* Te2SO7 (space group Pmn21): r²SCAN+rVV10 shifted to the HSE06 gap direct optical absorption onset E$_{onset}$ at 1 μm⁻¹ 4.60 eV, computed optical absorption onset relative to E$_g$ 0.15 eV, direct optical absorption onset E$_{onset}$ at 10 μm⁻¹ 4.84 eV, α at 589 nm (direct transitions only) 0.00 per μm, ideal solar cell efficiency for a 0.5 μm thick absorber with direct absorption only 0.0 %
* Pb$_2$BaO$_2$S (space group #11): r²SCAN+rVV10 shifted to the HSE06 gap direct optical absorption onset E$_{onset}$ at 1 μm⁻¹ 3.18 eV, computed optical absorption onset relative to E$_g$ 0.15 eV, direct optical absorption onset E$_{onset}$ at 10 μm⁻¹ 3.43 eV, α at 589 nm (direct transitions only) 0.00 per μm, ideal solar cell efficiency for a 0.5 μm thick absorber with direct absorption only 2.7 %